At the PBEsol level, the (010) surface of Sc2Pt4AlSi (space group Amm2) (5.3 Å film) shows a surface energy of 1.97 J/m². At the PBEsol level, ordered In₀.₆Al₀.₄P (space group I4̄m2, no. 119) (remark: doubtful: it relaxed to a cell whose proportions differ from the given one's by over 8%) shows a volume of 23.3 Å³ per atom. According to r2SCAN+rVV10, the (100) surface of Rb2CrCl4 (space group I4/mmm) (5.0 Å film) has a largest spin moment on one atom of 3.577 μB. According to HSE06, VW₂MoSi₈ (space group P4/mmm, no. 123) has a density of states within about 0.4 eV of the Fermi level of 0.179 states/eV per atom. According to HISS, Li₃CeBi₂ (space group C2/m, no. 12) has a magnetic moment of 0.17 μB per atom. At the r2SCAN level, Ba4Cu4Co2O4Se3S (space group Amm2) shows a largest spin moment on one atom of 2.490 μB. At the r2SCAN-L level, Pt₇Cu₅ (space group P4mm, no. 99) shows a density of states within about 0.4 eV of the Fermi level of 0.985 states/eV per atom. At the HSE06 level, a neutral oxygen vacancy (V_O) in HgMnO₃ (space group R3̄, no. 148) (40-atom cell) shows a calculated widest gap near the Fermi level of 1.339 eV, a calculated gap between filled and empty levels of 1.339 eV, a net spin moment of the cell of 0.000 μB and a largest spin moment on one atom of 2.870 μB. According to LDA+U, UOS (space group P4/nmm) has a magnetic moment of 0.67 μB per atom. At the MVS level, chalcopyrite CuBSe₂ shows a calculated widest gap near the Fermi level of 1.955 eV and a calculated gap between filled and empty levels of 1.955 eV. At the PBEsol level, aluminum-site zinc (Zn_Al) in CaGa₃Al (space group I4mm, no. 107) (1 in 9) shows a substitution energy of -0.26 eV. According to rVV10, Sb substituting for Te (site 2 of 2) in Ta2MoSe4Te2 (space group P3m1) (1 in 8) has a substitution energy of 1.02 eV. According to r2SCAN+SOC, Ti₄AuGaC₂ (space group P6̄m2, no. 187) has a density of states within about 0.2 eV of the Fermi level of 0.612 states/eV per atom. According to DD-r2SCANH, platinum-site cadmium (Cd_Pt) in PtS (space group P4₂/mmc, no. 131) (1 in 16) has a calculated widest gap near the Fermi level of 1.141 eV and a calculated gap between filled and empty levels of 1.141 eV. When undoped PtS (P42/mmc) is measured, the band gap is 0.64 eV (thermal gap). According to LDA, BeZnTeS (space group Cm, no. 8) has a calculated band gap of 1.50 eV. At the r2SCAN level, LiSrBi (space group P4/nmm) shows a lattice constant a of 4.835 Å and a lattice constant c of 7.550 Å. At the r2SCAN+SOC level, antimony-site germanium (Ge_Sb) (next to 3 Ag) in Ba₂AgAuSb₂ (space group P6̄m2, no. 187) (1 in 8) shows a density of states within about 0.4 eV of the Fermi level of 0.226 states/eV per atom. According to r2SCAN, Sc₃Cu₂Zn (space group P3̄m1, no. 164) has a density of states within about 0.4 eV of the Fermi level of 0.721 states/eV per atom. According to rVV10, a nanosheet of Pt₄S₃Se₃Te₂ (space group Cm, no. 8) (1 layer) (remark: doubtful) has an electron affinity of 5.39 eV. At the PBEsol level, an Ag₃CuAl₂(110) slab (space group P4mm, no. 99) (4.3 Å film) shows a work function of 4.40 eV. At the r2SCAN level, Rh₂Pt₄In₅Sn₃ (space group Pm, no. 6) shows a formation energy of -0.47 eV per atom. According to mBEEF, a neutral B interstitial in Mg4YPt2 (space group P42/mnm) (28-atom cell) has a density of states within about 0.4 eV of the Fermi level of 0.477 states/eV per atom. According to r2SCAN, Ce₂N₂Se (space group P3̄m1, no. 164) has a formation energy of -1.90 eV per atom. At the N12 level, Ba4HfSn3O12 (space group R-3m) (remark: doubtful: it includes the strain energy of another functional's geometry) shows a formation energy of -2.46 eV per atom. At the PBEsol level, La₂PdGa (space group P4/mmm, no. 123) (remark: doubtful) shows a density of states within about 0.2 eV of the Fermi level of 0.659 states/eV per atom. According to r2SCAN+rVV10, Nb₃Ni (space group Pm3̄n, no. 223) has a density of states within about 0.4 eV of the Fermi level of 1.086 states/eV per atom. According to HSE06, iridium-site niobium (Nb_Ir) (site 1 of 2) in TaIr (space group Pmma, no. 51) (1 in 12) has a density of states within about 0.4 eV of the Fermi level of 0.592 states/eV per atom. At the SG4 level, a neutral Ag vacancy in TiAgAl2 (space group P4mm) (32-atom cell, from the pure elements) (remark: doubtful: it includes the strain energy of another functional's geometry) shows a formation energy of 1.16 eV. According to SOGGA, BaAg₂Al₂ (space group P4/nmm, no. 129) has a calculated band gap of 0.00 eV. According to HSE06, a thin (110)-oriented layer of Sr₂PdAg (about 13 Å thick) has a work function of 2.50 eV. At the r2SCAN+rVV10 level, SnGeSiO₆ (space group P312, no. 149) shows a calculated smallest direct gap of 3.167 eV. At the MACE-MPA-0 (machine-learned potential) level, V substituting for Cr in CrHfCN (space group Cm) (1 in 8) shows a substitution energy of -1.22 eV.